Simulation summary

| Formula | Symmetry | Case | Functional | Remark | Result |
|---|---|---|---|---|---|
| NiB | I41/amd | - | HSEsol | - | mean density of states in a window of roughly ±0.2 eV centred on EF 0.420 states/eV per atom |
| L12 AuCu₃(311) surface | Pm-3m, no. 221 | thickness t = 4.5 Å | r2SCAN+SOC | - | mean density of states in a window of roughly ±0.2 eV centred on EF 0.328 states/eV per atom |
| trigonal Mg₂Sc₃Pd₄(0001) surface | P-3m1, no. 164 | thickness t = 8.7 Å | r2SCAN | - | mean density of states in a window of roughly ±0.2 eV centred on EF 0.663 states/eV per atom |
| Cr3Mn4 | I4/mmm | - | HSE06 | - | mean density of states in a window of roughly ±0.2 eV centred on EF 0.698 states/eV per atom |
| monoclinic Tb₂Fe₂CSi₂(010) surface | C2/m, no. 12 | thickness t = 5.8 Å | PBEsol | - | mean density of states in a window of roughly ±0.2 eV centred on EF 2.502 states/eV per atom; spin polarisation near the Fermi level -68.27 %; maximum local spin moment 5.917 Bohr magnetons |
| monoclinic NbMoAl₆(010) surface | C2/m, no. 12 | thickness t = 9.7 Å | PBEsol | - | mean density of states in a window of roughly ±0.2 eV centred on EF 0.329 states/eV per atom; maximum local spin moment 0.000 Bohr magnetons |
| tetragonal Zr₄PtAg(110) surface | P4/mmm, no. 123 | thickness t = 9.4 Å | r2SCAN+SOC | - | mean density of states in a window of roughly ±0.2 eV centred on EF 1.010 states/eV per atom |
| Sr2Pd2Ga | Fdd2 | (100) surface, 7.6 Å film | PBEsol | - | mean density of states in a window of roughly ±0.2 eV centred on EF 0.730 states/eV per atom |
| TiRuRhZn | - | film with its surfaces parallel to the (110) planes, ~8 Å thick, outermost Rh replaced by Pd | vdW-DF-cx | doubtful | mean density of states in a window of roughly ±0.2 eV centred on EF 0.575 states/eV per atom |
| rhombohedral V₃Ru₂Fe₂(0001) surface | R-3m, no. 166 | thickness t = 11.8 Å | r2SCAN+rVV10 | doubtful | mean density of states in a window of roughly ±0.2 eV centred on EF 0.627 states/eV per atom; spin polarisation near the Fermi level -2.92 %; maximum local spin moment 2.858 Bohr magnetons |
| orthorhombic BaAuGe₂(001) surface | Cmcm, no. 63 | thickness t = 11.2 Å | LDA | - | mean density of states in a window of roughly ±0.2 eV centred on EF 0.498 states/eV per atom |
| tetragonal ScHf₄Zn₅(110) surface | P4/mmm, no. 123 | thickness t = 9.2 Å | HISS | - | mean density of states in a window of roughly ±0.2 eV centred on EF 0.520 states/eV per atom |